First-principles data

At the DD-PBE0 level, interstitial oxygen in amorphous InGaZnO4 (peroxide site, bond lengths at q = 0: O(1)–Ga 1.88 Å, O(1)–Zn 2.07 Å, O(2)–Zn 2.00 and 2.22 Å) (remark: a learned potential made the glass; not checked against measurements, and a related check on crystals missed; a single hole may be bound too weakly; one site in one model; includes a lasting rearrangement of the glass) shows an effective correlation energy U_eff of -0.90 eV.